* Ti3Ta3Si4 (Amm2): r²SCAN DOS at the Fermi level (SOC included) 0.31 per eV per atom, cohesive energy including spin-orbit coupling 6.28 eV/atom
* GaLuO3 (P63/mmc, hexagonal): r²SCAN mean Bader charge on lutetium atoms 2.22 e, mean Bader charge on gallium atoms 1.97 e, mean Bader charge on oxygen atoms -1.40 e
* SnRhNiLaP (P4/nmm, tetragonal): r²SCAN DOS at the Fermi level (SOC included) 0.56 per eV per atom
* USm2O6 (Immm, orthorhombic): r2SCAN shifted to the HSE06 gap long-wavelength refractive index 2.27, ε_∞ 5.17, index of refraction at 589 nm 2.37, zero-frequency electronic birefringence Δn(0) 0.043, Δn(589 nm) 0.046, Abbe number 17